First-principles data

Compound; Space group; System; Theory; D(E) averaged from about 0.4 eV below to about 0.4 eV above EF [states/eV per atom]
Nb4InC2P; P-6m2, no. 187; As_{P}, on 1 of 4 sublattice sites; SOGGA; 0.391
PdAu3In; C2/c, no. 15; Hg_{In}, on 1 of 6 sublattice sites; optB88-vdW; 0.288
CaCu6Si2; P4/mmm; -; HSE06; 0.228
cubic Laves phase LaAl2; Fd-3m; neutral N interstitial, 24-atom cell; PBEsol; 0.581